First-principles data

Formula, Space group, Case, Functional, Remark, Result
Ni2PtF8, -, "film, in (001) orientation,, film thickness ~8 Å, plane indexed on the ordered lattice, Cl replacing the outermost F atoms", HISS, -, calculated band gap 4.00 eV
monoclinic aluminium niobate, -, "Sb-for-Nb substitution, substituted fraction x = 1/6", DFT-HSE06, -, calculated widest gap near the Fermi level 5.052 eV; calculated gap between filled and empty levels 5.052 eV
In6PAs4Sb, P3m1, "Pb substituting for In (site 4 of 6), 1 in 18", PET-OMat-S (machine-learned potential), -, substitution energy 0.86 eV
Pt2Ni6Ge3Si5, Pm, "neutral Ni vacancy (site 5 of 6), 32-atom cell, from the pure elements", r²SCAN+rVV10, -, formation energy 1.70 eV
NbAu2(001) surface, No. 63, thickness t = 7.2 Å, DFT (LDA), doubtful: it includes the strain energy of another functional's geometry, surface energy 1.62 J/m²
CoCuAl(100) surface, No. 11, thickness t = 15.4 Å, DFT-PBEsol, -, work function 4.49 eV
Hg3Se2Te(010) surface, No. 9, thickness t = 20.0 Å, DFT-PBEsol, -, surface energy 0.19 J/m²
eulytine-type BGO, -, "As-for-Bi substitution, substituted fraction x = 1/8", DFT-r2SCAN, -, substitution energy 0.77 eV